Q: What does HISS give for Mo1 Nb2 Se6 [C2/m, monoclinic] (remark: doubtful: the k-mesh, or the interpolation on it, may be too coarse)?
A: The electronic density of states near the Fermi level (within about 0.2 eV) is 0.176 states/eV per atom.

Q: What does optB88-vdW give for TiV4Cr [C2/m]?
A: The electronic density of states near the Fermi level (within about 0.2 eV) is 1.583 states/eV per atom.